MgZrRhIn [F-43m, No. 216] by MN12-SX → theoretical width of the largest electronic gap close to E<sub>F</sub> 0.855 eV, theoretical energy separation between the highest filled and lowest empty states 0.855 eV
Y2Co2Zn [Immm], Cu substituting for Co, 1 in 12 by r²SCAN (remark: doubtful) → energy of substitution -1.0 eV
ordered Cd<sub>0.2</sub>Hg<sub>0.8</sub>S<sub>0.2</sub>Se<sub>0.8</sub> [Imm2, No. 44] by r²SCAN → unit-cell edge length a 4.342 Å, lattice constant b 4.343 Å, c lattice constant 30.43 Å, density 7.307 g/cm3, mean nearest-neighbor separation 2.641 Å, shortest interatomic contact 2.586 Å
(010) double perovskite MgLa<sub>2</sub>RhO<sub>6</sub> surface, 8.4 Å film by r²SCAN → ionization potential (IP) 5.2 eV
Sr3CaFePtO8 [Amm2] by CHGNet 0.3.0 (machine-learned potential) → frequency of the highest optical mode at Γ in the computed cell 602.9 1/cm
RhPt2Cu2Ni3 [C2/m] by r2SCAN+rVV10 → DOS within ~0.4 eV of E<sub>F</sub> 1.237 states/eV per atom, mixing energy relative to RhPt<sub>2</sub>Cu<sub>5</sub> and RhPt<sub>2</sub>Ni<sub>5</sub> in the I4/mmm structure 27.72 meV/atom
(001) InI<sub>2</sub> surface [Pnna, No. 52], 5.5 Å film by SG4 → EA 3.7 eV
Al5PSb4 [I-4], neutral P vacancy, 40-atom cell by vdW-DF-cx → total spin magnetic moment of the cell 0.995 μB, maximum local spin moment 0.039 μB
(100) La<sub>3</sub>Cu<sub>2</sub>Sn<sub>2</sub> surface [Immm, No. 71], 4.4 Å film by r2SCAN+D3(BJ)-ATM → theoretical electronic band gap 0.0 eV
Zn2SnGeAs4 [I-4], (100) surface, 5.7 Å film by HSEsol → theoretical electronic band gap 0.5 eV
(10-10) IrAlF<sub>6</sub> surface [R-3, No. 148], 4.3 Å film by r2SCAN+rVV10 → γ<sub>surf</sub> 1.0 J/m²
ordered InP<sub>0.4</sub>As<sub>0.4</sub>Sb<sub>0.2</sub> [Cm, No. 8], substitutional Mg on the In site (MgIn) (next to 2 As and 2 P), 1 in 15 by GGA-PBEsol → energy of substitution -0.2 eV